MACE-MPA-0 (machine-learned potential) predicts that a Zn-on-Al substitution (site 2 of 2) in Fe4Al3Ge (#123) (substitution level 1/12) has a substitution energy of 1.27 eV. DFT-r2SCAN gives a neutral Ir antisite on the Ge site (4-fold site) in La2Ir4RhGe3 (#115) (30 atoms per supercell, pure elements as reference) a formation energy of 1.47 eV. HISS predicts that Y3Ir2Pd (#65) has a density of states within about 0.4 eV of the Fermi level of 0.318 states/eV per atom, a shear modulus (Hill average) of 49.14 GPa, a Young's modulus (Hill average) of 130.5 GPa and a Poisson's ratio (Hill average) of 0.328. N12 gives a neutral Ga antisite on the Al site (site 1 of 4) in Ga3Al4As6Sb (#44) (28 atoms per supercell, pure elements as reference) a formation energy of -0.01 eV.